First-principles data

- FeSi4As3P (space group P1): SevenNet-l3i5 (machine-learned potential) energy relative to the composition-weighted average of FeSi4P4 and FeSi4As4 in their P1 forms 1.585 meV atom⁻¹